Computed values

Task: estimate the HSE06 on r2SCAN geometries result for a Zn atom (bonded to 4 O; 3.54 Å from the defect) at an O vacancy holding one H (charge +1; as H on metal; the missing O was bonded to 2 In and 1 Zn; nearest metals In at 2.0 Å, Zn at 2.1 Å, In at 2.2 Å, In at 3.1 Å and Zn at 3.7 Å) in amorphous indium-zinc oxide (1:1 In:Zn) (remark: such values missed their lab check; a learned potential made the glass).
Answer: quadrupole coupling C_Q of ⁶⁷Zn 18.7 MHz